Computed values

Calculations on CdLiRbS₂ [C2/m] with PET-OMAD-S (machine-learned potential) yield an E_form of -1.1 eV atom⁻¹.